trigonal hafnium copper arsenide Hf6CuAs2 in P31m | HSE06 | density of states within about 0.4 eV of the Fermi level 0.502 states/eV per atom
tetragonal TaNbCo3Al3 intermetallic in P4mm, Au on the Co site (Au_{Co}) (next to 4 Al, 4 Co and 4 Ta), 1 out of 12 | HSE06 | density of states within about 0.4 eV of the Fermi level 0.395 states/eV per atom | spin polarisation near the Fermi level -2.82 % | net spin moment of the cell 18.65 μB | largest spin moment on one atom 2.171 μB
orthorhombic Sr5Pd2Sn intermetallic in Fmmm, neutral Sr vacancy defect (Vac_{Sr}) (3-fold site), 32 atoms/cell | HSE06 | density of states within about 0.4 eV of the Fermi level 0.440 states/eV per atom
tetragonal Pd2Au intermetallic in I4/mmm, neutral Pd vacancy defect (Vac_{Pd}), 27 atoms/cell | MS-PBEl | density of states within about 0.4 eV of the Fermi level 1.183 states/eV per atom
A15 Nb3Ge in Pm-3n | HSE06 | density of states within about 0.4 eV of the Fermi level 0.893 states/eV per atom
monoclinic Ca4Cu intermetallic in Cc, Zn on the Cu site (Zn_{Cu}), 1 out of 6 | optB88-vdW | density of states within about 0.4 eV of the Fermi level 0.959 states/eV per atom
Y2FeCo3 in P63/mmc | HSE06 | density of states within about 0.4 eV of the Fermi level 0.467 states/eV per atom | spin polarisation near the Fermi level -25.52 % | largest spin moment on one atom 2.939 μB
tetragonal Fe5CoPd2Ni2 intermetallic in P4/mmm, Mn on the Fe site (Mn_{Fe}) (next to 4 Co, 4 Fe and 4 Ni), with 20% manganese | HSE06 | density of states within about 0.4 eV of the Fermi level 0.341 states/eV per atom | spin polarisation near the Fermi level -41.07 % | net spin moment of the cell 20.54 μB | largest spin moment on one atom 3.741 μB